Computed values

LDA+U predicts that the (010) surface of barium manganese tetrafluoride in Cmc21 (film 22.6 angstroms in thickness) (remark: not the ground state) has a conduction band minimum below the vacuum level of 2.0 eV.

HSE06 hybrid DFT gives the (11-20) surface of ScAgGe in P-6m2 (film 10.8 angstroms in thickness) (remark: doubtful: it includes the strain energy of another functional's geometry) a surface energy per unit area of 1.3 J/m^2.

PET-OMat-S (machine-learned potential) predicts that the (100) surface of HgZnTe2 in Pmn21 (4.4 Å film) has a surface energy per unit area of 0.1 J/m^2.

rVV10 gives an oxygen-on-fluorine substitution (OF) (site 3 of 3) in Ge2ZrF8 in C2/m (1 in every 32 substituted) a total spin magnetic moment of the cell of 1 Bohr magnetons and a largest atomic spin magnetic moment of 0.192 Bohr magnetons.

HSE06 hybrid DFT gives the (100) surface of NaAcPb2S4 in I4/mmm (8.9 Å film) a surface energy per unit area of 0.3 J/m^2.

r²SCAN+SOC gives a neutral ruthenium-on-aluminum antisite defect (RuAl) (next to 10 Al and 1 Ru) in RuNiAl12 in Amm2 (42 atoms/cell) a density of states within about 0.4 eV of the Fermi energy of 0.343 states/eV per atom.

HSE06 hybrid DFT gives α-BaHfP2O8 a formation energy of -3.1 eV atom⁻¹.

HSE06 hybrid DFT gives a neutral mercury monovacancy (VHg) (site 2 of 2) in PbCd2Hg2Se5 in P1 (30-atom simulation cell, with respect to the elemental phases) (remark: doubtful: it includes the strain energy of another functional's geometry) a ΔEf of 1.8 eV.

DFT-LDA gives Pd2In3Pb in Fmm2 a formation energy of -0.4 eV atom⁻¹.

DFT-LDA gives a boron-on-germanium substitution (BGe) in Be2Ge2PAs3 in C2 (1 in every 8 substituted) a calculated largest Eg near the Fermi energy of 0.598 eV and a calculated occupied-unoccupied gap of 0.000 eV.

DFT (PBEsol) predicts that the (100) surface of MnNi3 in I4/mmm (film 5.2 angstroms in thickness) (remark: not the ground state; doubtful) has a total magnetic moment per atom of 1.4 μB per atom.

PET-OMAD-S (machine-learned potential) predicts that MgHfZrPd in P4mm has a lowest optical phonon frequency at Γ (imaginary shown as negative) of 118.2 1/cm.

HISS predicts that an ultrathin sheet of YGaI4 in C2/m (N = 3 layers) has a conduction band minimum below the vacuum level of 3.7 eV.

DFT (PBEsol) predicts that Cd3SSeTe in Cc has a direction-averaged hole mass mh (harmonic mean) of 0.213 m_0, a Voigt–Reuss–Hill shear modulus of 15.08 GPa, a VRH-averaged elastic modulus E of 41.08 GPa, a VRH Poisson's ratio of 0.361 and a speed of sound (longitudinal, polycrystalline) of 3.540 km/s.

rev-vdW-DF2 gives a neutral lithium monovacancy (VLi) in Li2HfBr6 in P-31m (27 atoms/cell) a calculated largest Eg near the Fermi energy of 3.085 eV and a calculated occupied-unoccupied gap of 0.000 eV.

MS-B86bl predicts that the (101) surface of Ti5Sb3 in I4/mcm (film 9.6 angstroms in thickness) (remark: doubtful: it includes the strain energy of another functional's geometry) has a surface energy per unit area of 1.0 J/m^2.

r2SCAN meta-GGA gives a neutral indium-on-gold antisite defect (InAu) in AuInSb in F-43m (48 atoms/cell) a density of states within about 0.4 eV of the Fermi energy of 0.498 states/eV per atom.

N12 gives a neutral nickel monovacancy (VNi) (12-fold site) in TiNi12 in I4/mmm (26 atoms/cell) a density of states within about 0.4 eV of the Fermi energy of 1.670 states/eV per atom, a spin polarization P close to the Fermi level of -32.79 %, a total spin magnetic moment of the cell of 7.253 Bohr magnetons and a largest atomic spin magnetic moment of 0.451 Bohr magnetons.

r2SCAN meta-GGA gives Ga substituting for C in B6C in R-3m (25% Ga) a unit-cell parameter a of 5.582 angstrom, a c-axis lattice parameter of 12.29 angstrom, a mean dopant–neighbour distance over the 3 closest atoms of 2.069 angstrom and a ΔV/V (per-atom volumes) of 2.042 %.

r²SCAN-L predicts that Cr2Fe5 in I4/mmm has a total magnetic moment per atom of 1.6 μB per atom.

optB88-vdW gives a neutral Hf vacancy (next to 3 C and 1 N) in Hf2CN in R3m (28-atom cell) a density of states within about 0.4 eV of the Fermi energy of 0.247 states/eV per atom.

DFT (PBEsol) predicts that the (11-20) surface of AgMnSe2 in P-3m1 (film 7.5 angstroms in thickness) has a total magnetic moment per atom of 1.0 μB per atom.

DFT (PBEsol) gives Fe6Al2B in P-62m a density of states within about 0.4 eV of the Fermi energy of 0.737 states/eV per atom, a spin polarization P close to the Fermi level of -29.57 %, a largest atomic spin magnetic moment of 2.190 Bohr magnetons, a spin-orbit-induced magnetic anisotropy energy (positive for an easy axis) of -0.061 meV/atom, a MAE per unit volume (positive for easy-axis anisotropy) of -0.886 MJ/m³ and an orbital moment m_orb of the most strongly magnetic element of 0.053 Bohr magnetons.

SCAN+rVV10 predicts that Bi4Sb2Se3Te6 in P3m1 has a calculated largest Eg near the Fermi energy of 0.295 eV and a calculated occupied-unoccupied gap of 0.295 eV.